Calculated properties

YNiAl [Pbcm] / DFT-r2SCAN / closest Ni–Al contact distance 2.52 Å / closest Y–Ni contact distance 2.84 Å
PuFr2Br6 [#164] / r2SCAN+rVV10 / closest Pu–Br contact distance 2.75 Å / closest Fr–Br contact distance 3.88 Å
Sr5Zn3 [P4/mmm] / DFT-r2SCAN / closest Sr–Zn contact distance 3.33 Å
Fe2YbO4 [#12] / r2SCAN+U / closest Fe–O contact distance 1.92 Å / closest Yb–O contact distance 2.26 Å